Formula & Space group & System & Functional & Remark & Result \\
\hline
BaPbNb2O6 & Fm-3m & neutral H interstitial, 30-atom cell & r²SCAN & - & density of states within about 0.4 eV of the Fermi level 0.258 states/eV per atom \\
TiMoAl6 & C2/m, monoclinic & neutral N interstitial, 24-atom cell & GGA-PBE & - & density of states within about 0.4 eV of the Fermi level 0.362 states/eV per atom \\
Y2AuCuSb4 & P-4m2 & - & GGA-PBEsol & - & density of states within about 0.4 eV of the Fermi level 0.272 states/eV per atom \\
ScVS2Se2 & P3m1, trigonal & neutral missing S atom (next to 3 Sc), 24-atom cell & DFT-LDA & - & density of states within about 0.4 eV of the Fermi level 0.495 states/eV per atom; spin polarisation near the Fermi level -10.55 %; net spin moment of the cell 3.066 μB; largest spin moment on one atom 0.957 μB \\
CuIrAl & Pmmm, orthorhombic & neutral missing Ir atom, 24-atom cell & GGA-PBE & - & density of states within about 0.4 eV of the Fermi level 0.371 states/eV per atom \\
Ca2Cd6SiGe & P4mm, tetragonal & - & DFT-LDA & - & density of states within about 0.4 eV of the Fermi level 0.371 states/eV per atom \\
CrTiCN & R3m, rhombohedral & under +2% of biaxial strain in the (0001) plane & GGA-PBE & not the ground state & density of states within about 0.4 eV of the Fermi level 0.529 states/eV per atom; spin polarisation near the Fermi level 37.71 %; largest spin moment on one atom 1.989 μB \\
NbVN2 & Pmm2 & - & GGA-PBE & - & density of states within about 0.4 eV of the Fermi level 0.183 states/eV per atom \\
A15 Nb3Ga & Pm-3n, cubic & Cd substituting for Ga, 25% Cd & PW91 & - & density of states within about 0.4 eV of the Fermi level 1.201 states/eV per atom \\
CaHgGeSb2 & P-6m2, hexagonal & Na substituting for Ca, 1 in 6 & GGA-PBEsol & - & density of states within about 0.4 eV of the Fermi level 0.493 states/eV per atom \\
Y2InCu & P4/mmm & - & r²SCAN & - & density of states within about 0.4 eV of the Fermi level 0.725 states/eV per atom \\
Ti6C5N & C2/m, monoclinic & O substituting for C (site 1 of 3), 1 in 15 & r²SCAN & - & density of states within about 0.4 eV of the Fermi level 0.226 states/eV per atom \\
Hf2TiC3 & I4/mmm, tetragonal & - & rev-vdW-DF2 & - & density of states within about 0.4 eV of the Fermi level 0.149 states/eV per atom \\
CuCo2S4 & I41/amd & Ag substituting for Cu, 1 in 4 & rev-vdW-DF2 & - & density of states within about 0.4 eV of the Fermi level 0.462 states/eV per atom \\
Ta4Nb2C3 & Cm, monoclinic & - & GGA-PBE & - & density of states within about 0.4 eV of the Fermi level 0.410 states/eV per atom \\
W3Zr2Si4 & C2/m, monoclinic & - & GGA-PBEsol & - & density of states within about 0.4 eV of the Fermi level 0.527 states/eV per atom \\
Sr3VRuO7 & I4mm, tetragonal & - & r²SCAN & - & density of states within about 0.4 eV of the Fermi level 0.228 states/eV per atom; spin polarisation near the Fermi level 9.63 %; largest spin moment on one atom 0.932 μB \\
CsCl-type ScAl & - & - & r²SCAN & - & density of states within about 0.4 eV of the Fermi level 0.447 states/eV per atom; shear modulus (Hill average) 47.76 GPa; Young's modulus (Hill average) 120.0 GPa; elastic constant C11 101.2 GPa; elastic constant C12 72.65 GPa; elastic constant C44 100.6 GPa \\
Hf2ZrTi2N5 & C2/m, monoclinic & Sn substituting for Ti, 1 in 6 & r2SCAN+D3(BJ)-ATM+SOC & - & density of states within about 0.4 eV of the Fermi level 0.330 states/eV per atom \\
GeSi2C2Sn & P3m1, trigonal & B substituting for C (next to 4 Si), 1 in 8 & LAK & - & density of states within about 0.4 eV of the Fermi level 0.064 states/eV per atom \\
NbMo2TiN4 & P2/m & - & GGA-PBEsol & - & density of states within about 0.4 eV of the Fermi level 0.323 states/eV per atom \\
Ta2NbVN4 & P3m1, trigonal & W substituting for Nb (site 2 of 2), 25% W & r²SCAN & - & density of states within about 0.4 eV of the Fermi level 0.272 states/eV per atom \\
IrRhCu6 & P-6m2, hexagonal & neutral C interstitial, 24-atom cell & GGA-PBE & - & density of states within about 0.4 eV of the Fermi level 0.622 states/eV per atom \\
Hf2Ti2C3N & R3m & neutral C-on-N antisite, 32-atom cell & LAK & - & density of states within about 0.4 eV of the Fermi level 0.150 states/eV per atom \\
WRe & Cmmm & Mn substituting for W, 25% Mn & DFT-LDA & - & density of states within about 0.4 eV of the Fermi level 0.870 states/eV per atom; spin polarisation near the Fermi level 10.00 %; net spin moment of the cell 2.499 μB; largest spin moment on one atom 2.420 μB \\
B2 cobalt monosilicide & - & - & GGA-PBE & - & density of states within about 0.4 eV of the Fermi level 0.668 states/eV per atom; spin polarisation near the Fermi level -36.20 %; largest spin moment on one atom 0.525 μB \\
Pt6GaBi & P4/mmm & - & GGA-PBE & - & density of states within about 0.4 eV of the Fermi level 0.525 states/eV per atom \\
ordered W0.75Mo0.25B2 & P3m1, trigonal & Zr substituting for W (site 2 of 3), 8.33% Zr & GGA-PBE & doubtful: the average over energy may be far from the value at the Fermi level itself, and can even change the other way & density of states within about 0.4 eV of the Fermi level 0.278 states/eV per atom \\
CSi3 & P3m1, trigonal & P substituting for C (site 1 of 2), 1 in 8 & GFN1-xTB (tight binding) & - & density of states within about 0.4 eV of the Fermi level 0.142 states/eV per atom \\
Ga3AsSb2 & P3m1, trigonal & - & LAK & doubtful & density of states within about 0.4 eV of the Fermi level 0.021 states/eV per atom \\
ordered Hf0.5Ti0.5N & P4/mmm, tetragonal & - & optB88-vdW & - & density of states within about 0.4 eV of the Fermi level 0.402 states/eV per atom \\
YRu3B2 & P6/mmm, hexagonal & - & GGA-PBEsol & - & density of states within about 0.4 eV of the Fermi level 0.673 states/eV per atom \\